* one adsorbed antimony atom at a step with a triangular microfacet (B type) on the (111) surface of rhodium: r²SCAN+rVV10 (remark: this method missed its lab check on barriers; the slab's magnetism may be an artefact) activation energy for adatom hopping on the upper terrace 0.251 eV, edge-diffusion activation barrier at the lower step edge (hop mechanism) 0.618 eV, descent saddle-point energy for the hop mechanism, relative to the upper-edge adsorption site 0.685 eV, Ehrlich–Schwoebel barrier for hopping (step-descent saddle energy minus terrace saddle energy) 0.581 eV, push-out barrier for step descent, from the upper edge 0.443 eV, Ehrlich–Schwoebel barrier for exchange (step-descent saddle energy minus terrace saddle energy) 0.339 eV
* the reaction SiH4* → SiH3* + H* on Si-terminated tetragonal WSi2(112) precovered with 18.5 W per nm², 1.24 nm² cell: harmonic transition-state theory on rev-vdW-DF2 (remark: this method missed its lab check on clean surfaces' barriers; an adsorbed state may be short-lived; the surface itself rearranges; the layer rearranges into a higher form than its reference, and a lower one may exist; the layer is metastable; only an estimate, as no saddle converged) base-10 logarithm of the per-site reverse rate constant in s⁻¹ at 300 °C and unit coverages 0.3
* reaction OH* → H* + O* on Si-terminated Mo₃Si(110) precovered with 17.7 Si per nm², periodic surface cell of 1.35 square nanometres: harmonic transition-state theory on RPBE//rev-vdW-DF2 (remark: the search may have missed a lower arrangement of the layer; the barrier may be too low, as DFT didn't follow the whole path) log10 k_fwd (s⁻¹) at 200 °C 4.4, log10 k_fwd (s⁻¹) at 300 °C 5.8, log10 k_fwd (s⁻¹) at 400 °C 6.9
* pristine Ru(0001), one impact of a neutral 25 eV F atom, normal incidence, impact parameter 0.77 Å to a topmost Ru and 1.30 Å to a second Ru 2.0 Å below the top, T = 0 K, at maximum force on the projectile: DFT-r2SCAN (remark: not checked against measurements; one trajectory, not a mean) potential energy change ΔE_pot from the resting slab and far-off projectile 13.91 eV
* amorphous In-Zn oxide (In:Zn = 1:5), Zn atom (neighbours O at 1.98, 1.98 and 2.00 Å; H at 1.69 Å; nearest metal Zn at 2.92 Å; 1.69 Å from the defect) at an O vacancy holding two H (charge +2; as one H on metal and a hydroxyl; the missing O was bonded to 2 In and 2 Zn; nearest metals Zn at 1.9 Å, Zn at 1.9 Å, In at 2.6 Å, In at 2.9 Å and Zn at 3.3 Å): LAK ΔSCF on r²SCAN geometries (remark: not checked against measurements; a learned potential made the glass; without the cell's charged background, about 0.2 eV higher per unit of positive charge) Zn 2p binding energy relative to the average for zinc in the defect-free film 0.14 eV
* monoclinic zirconium(IV) oxide [No. 14], niobium on the zirconium site complexed with yttrium on the zirconium site, charge -1, spin 1/2, about C1 symmetry, nucleus: Nb with 7 O at 2.01 to 2.28 Å, part of the defect and with the most spin: PBEsol on HSE06 geometries net spin within the atom's Voronoi cell 0.640 electrons
* a-InGaZnO₄ (cooling rate 3 K/ps), O atom (bonded to 1 In, 1 Ga and 1 Zn at 1.84 to 2.20 Å) (the lower in coupling of 2 such), pristine structure from quench run 6: HSE06 on r²SCAN geometries (remark: such values missed their lab check; a learned potential made the glass; the sign means little, as η is near 1) electric quadrupole coupling constant C_Q of the O-17 nucleus -3.13 MHz
* amorphous gallium-zinc oxide (5:1 Ga:Zn), Ga atom (bonded to 5 O at 1.88 to 1.99 Å), pristine structure from quench run 6: DFT-r2SCAN (remark: such values missed their lab check; a learned potential made the glass) nuclear quadrupole coupling constant C_Q of ⁷¹Ga 14.7 MHz, η (EFG) 0.43
* clean α-quartz SiO₂(0001) with its dangling bonds closed by Si-O-Si linkages, reaction WF6 → WF5* + F* (dissociative adsorption), computational cell spanning 1.44 nm^2: r²SCAN+rVV10 change in outward dipole moment per cell from the initial surface to the transition state -0.18 e Å
* zinc-blende indium monophosphide, chromium on the indium site, charge state 0, 3 unpaired spins, defect concentration 1e20 cm⁻³: PBEsol (partly with r²SCAN force constants) + T-matrix and Boltzmann transport (remark: the same calculation in r2SCAN missed its lab check; leaves out scattering by the defect's spin or reorientation; rough, as its electronic state depends on the k-points; sensitive to a small gap between the defect's levels) phonon thermal conductivity at 300 K with the defect's mass mismatch but unchanged force constants 33.9 W/m-K, LTC at 300 K with the defect modelled solely by changes in interatomic force constants 13.2 W/m-K
* amorphous phase of In-Ga-Zn-O with 1:1:4 cation stoichiometry, O atom (bonded to 1 In, 1 Ga and 2 Zn; 3.05 Å from the defect) at an O vacancy holding two H (charge +2; as one H on metal and a hydroxyl; the missing O was bonded to 2 In and 2 Zn; nearest metals In at 1.9 Å, Zn at 2.1 Å, Zn at 2.2 Å, Ga at 3.1 Å and In at 3.2 Å): HSE06 on r²SCAN geometries (remark: such values missed their lab check; a learned potential made the glass) electric quadrupole coupling constant C_Q of the O-17 nucleus 3.39 MHz
* one Bi atom on substrate-free monolayer 1H-MoTe₂ with an isolated O_Te point defect in the top Te sublayer, as-landed position, atom supplied from below: r²SCAN+rVV10 (remark: this method missed its lab check) z − z_mid, with z_mid the mid-plane of the sheet -4.73 Å
* Mg substituting for Al at the coincidence interface of Al-terminated θ-CuAl2(001) with two sheets of graphene, solute coverage of one atom per 1.08 nm², surface unit cells matched 3:20, relative rotation 15°, 3.5% and -0.4% strain on graphene: r²SCAN+rVV10 (remark: the same calculation in r2SCAN missed its lab check; an idealized interface, with no sites tried inside the graphene) Rice-Wang strengthening energy per solute atom (positive = strengthening, negative = embrittling), solute remaining on the CuAl₂ surface 0.00 eV, solute effect on work of separation, ΔW_sep per unit area, solute on the CuAl₂ cleavage surface 0.00 J/m²
* subsurface Si_i in CuAl₂(001) (θ phase, Al termination), Si coverage of 1.4 atoms/nm², most favorable site 2.15 to 5 Å beneath the surface: BEEF-vdW on rescaled rev-vdW-DF2 geometries (remark: the same calculation in rev-vdW-DF2 missed its lab check on pure metals; metastable, as a structure with a displaced host atom lies lower) absorption energy (Si taken from solid Si, negative if exothermic) 1.74 eV, energy difference ΔE with respect to Si at the surface adsorption site 1.70 eV
* the reaction Al(EtCp)(CH3)2* → Al(CH3)2* + (EtCp)* on Al/Ir-terminated IrAl(110): harmonic transition-state theory on RPBE//rev-vdW-DF2 (remark: an adsorbate's ring lies on the surface, and has nearly left its metal) log10 k_fwd (s⁻¹) at 200 °C 8.8, log10 k_fwd (s⁻¹) at 300 °C 9.7, log10 k_fwd (s⁻¹) at 400 °C 10.3
* gaseous Al(CF3)Cl, name: chloro(trifluoromethyl)aluminium: binary-encounter-Bethe (BEB) theory on Hartree-Fock orbitals with an ωB97M-V threshold (remark: this method missed its lab check) total electron ionization (EI) cross-section maximum 9.68 Å²
* aqueous Si–Ge oxidation reaction between H₂SO₅ and the SiH₃–GeH₃ molecular cluster model of SiGe, one-step oxidation mechanism, with 3 additional explicit waters, etchant as a preformed complex at 1 M: ωB97M-V/C-PCM//B3LYP-D4 (remark: this method missed its lab check; the change with temperature is unreliable; ωB97M-V's barriers for Ge and SiGe are far above those from measured etch rates) log10 of the per-bond transition state theory rate in s⁻¹ at 80 °C with 1 M preformed etchant complex -11.2, log10 of the per-bond transition state theory rate in s⁻¹ at 130 °C with 1 M preformed etchant complex -9.3
* amorphous gallium-zinc oxide (1:1 Ga:Zn), O atom (bonded to 2 Ga and 1 Zn; 3.23 Å from the defect) at interstitial H (charge -1; as a hydroxyl; nearest metals Zn at 2.5 Å, Ga at 2.6 Å, Ga at 2.6 Å, Zn at 2.7 Å and Zn at 2.9 Å): DFT-r2SCAN (remark: such values missed their lab check; a learned potential made the glass; metals trap two of the electrons) electric quadrupole coupling constant C_Q of the O-17 nucleus 4.12 MHz, η (EFG) 0.55
* excess argon atom in a-WN, in one cell, at the highest saddle of the easiest endless path, with nearby atoms W 2.22, N 2.35, N 2.41, W 2.47, N 2.54 Å away, without zero-point energy: RPBE on rescaled r²SCAN geometries (remark: not checked against measurements; for H in metallic glasses such barriers are mostly above the measured ones; a learned potential made the glass) activation energy for argon permeation per atom, relative to the gas 9.58 eV
* transition state of the gas-phase oxidative addition WCp2 + PH3 → WH(PH2)Cp2, triplet pathway: ωB97X-D3(BJ) imaginary-mode wavenumber (magnitude) 787 cm^-1, sum of Hirshfeld charges on the atoms of the first reactant -0.09 e, summed atomic spin populations Σρ_spin of the reactant 1 fragment 1.72
* bare Cu(100), O atom (in C5O5W; bonded to C; one of 5 alike) of reacted W(CO)6 (split into C5O5W (on Cu) and CO (on Cu)), coverage 0.99 per nm²: r²SCAN ΔSCF on r²SCAN+rVV10 geometries (remark: its lab check passed, but had no case like this; other products may be lower) O 1s binding energy (referenced to the Fermi level, calibrated to one measured line) 532.11 eV
* reaction TiBr4* → TiBr3* + Br* on Al-terminated γ-TiAl(110) precovered with 8.8 CH3 per nm², periodic surface cell of 1.37 square nanometres: RPBE//rev-vdW-DF2 (remark: the surface itself rearranges; counts from the reactant's rearranged layer; the top may be too high, as its layer is in a higher form than the reactant's; the search may have missed a lower arrangement of the layer; may include a further rebuilding of the surface; the layer is metastable; only an estimate, as no saddle converged; it binds differently on the clean surface) transition-state energy relative to that on the clean surface, both referenced to the gas phase 2.41 eV
* monoclinic HfO₂(-111) fluorinated to 18.3 F atoms/nm², Cl atom (bonded to Zr; one of 3 alike) of intact adsorbed ZrCl4, adsorbate coverage of 0.76 per nm²: r²SCAN on r²SCAN+rVV10 geometries (remark: the surface is metastable, as it has a lower form; partly dissociated, with a bond stretched by over 18%) net Bader charge of the chlorine atom in the ground state -0.54 e, q_Bader(Cl) with the core hole (hole charge included) 0.12 e, number of electrons gained by the adsorbate on core-hole formation from Bader analysis, which overestimates the charge transfer 0.13, initial-state Cl 2p3/2 CLS range over like atoms (max − min) 0.14 eV
* polar o-HfO₂ with 12.5% of the cations replaced by Tm and 3.12% of the O sites left vacant as compensation, all stresses relaxed to zero, one SQS model Hf₂₈Tm₄O₆₂, homogeneous (not domain-wall) switching with polar and spacer layers swapped: r²SCAN+rVV10 (remark: this method missed its lab check; real films switch at far lower fields) Ec,int from the path's maximum slope, forward direction 9.2 MV/cm, backward intrinsic coercive field (maximum-slope estimate from the switching path) 4.4 MV/cm
* intermediate that forms as H₃PO₄ cleaves the Si–O bond of an aqueous Si(OH)₃-OSi(OH)₃ cluster representing SiO₂, 4 further explicit waters, etchant at 1 mol/L, associative path; at this point: adduct: B3LYP-D4/C-PCM interatomic distance r(Si-O) for the bond to the departing group 1.642 Å
* unsaturated bond on a Ga atom bonded to three As atoms, close to the interface of HfO₂ on GaAs(110), 1.0 Å into the GaAs from interface 1, the upper (110) face of GaAs against HfO2, total charge +1, reaction: Ga-H → bare Ga + H in a nearby bond: DFT-r2SCAN (remark: one path at one site in one model; the bonds that change differ from those named; not checked against measurements) Ea,rev 0.25 eV
* the aqueous cleavage of the Sc-N bond of ScCl2(H2O)-NHSc(OH)2(H2O) (a cluster model of ScN) by F⁻, 3 further explicit waters, etchant at 1 mol/L, a path on which the metal first binds the new group: LC-ωPBE-D3(BJ)/SMD//B3LYP-D4 (remark: this method missed its lab check; the change with temperature is unreliable; the metal has fewer neighbors than in many solids, so may react far more easily than its film; the metal may hold too few waters; ωB97M-V's barriers on metals are below measured ones; forms with a further bridge, which can be much lower, were left out) log10 of the reaction rate per bond in 1/s from the Eyring equation at 80 °C with 1 M etchant 3.9
* ruthenium monosilicide (RuSi) [No. 221], platinum on the silicon site: DFT-r2SCAN Bader charge on Pt -0.54 e, Pt magnetic moment 0 μ_B, defect relaxation volume 5.2 Å^3, shortest platinum-ruthenium distance 2.61 Å, shortest platinum-silicon distance 2.90 Å
* Ti interstitial in carbon-doped oxide (SiCOH) with CH3:Si = 2:3, charge state +1, averaged over the lowest-energy site in each cell: DFT-r2SCAN (remark: this method missed its lab check; the glass is a bond-switching model) shortest interatomic distance from Ti 1.77 Å
* bixbyite diindium trioxide [No. 206], nitrogen on the oxygen site complexed with a vacant indium site, charge +1, spin 1/2, on the In site with 6 O at a mean 2.19 Å, about C1 symmetry, nucleus: In with 6 O at 2.15 to 2.33 Å, 3.49 Å from the atom with the most spin: DFT-HSE06 (remark: this charge is never the stable one; the isotropic part lacks core polarization) smallest-magnitude principal component of the indium-115 hyperfine interaction 16.7 MHz, ¹¹⁵In A-tensor principal component (middle in magnitude) 16.8 MHz, ¹¹⁵In HFC tensor principal value of greatest magnitude 22.5 MHz
* zinc-blende ZnSe [F-43m], vacancy of Se, charge 0: DFT-r2SCAN (remark: such values missed their lab check, which had only other elements) initial-state Zn 2p core-level binding-energy shift relative to the perfect crystal, averaged over 3 atoms 1.9 Å from the defect center 0.14 eV, initial-state Zn 2p core-level binding energy shift relative to the pristine crystal for an atom 3.0 Å from the defect center 0.55 eV, initial-state Se 3d core-level binding-energy shift relative to the perfect crystal, averaged over 6 atoms 3.8 Å from the defect center -0.04 eV, initial-state Se 3d core-level binding-energy shift relative to the perfect crystal, averaged over 3 atoms 3.9 Å from the defect center -0.11 eV, initial-state Se 3d core-level binding-energy shift relative to the perfect crystal, averaged over 3 atoms 4.0 Å from the defect center 0.18 eV
* a Si vacancy near the interface of Si2N2O on Si(001), 2.3 Å into the Si from interface 1, at a site bonded to 4 Si, Fermi level at the VBM of Si, against Si: DFT-HSE06 (remark: one site in one model; a nearby site is lower; a lower state of another sort isn't counted; not converged with the cell's size; not checked against measurements) formation energy, charge state -2 5.79 eV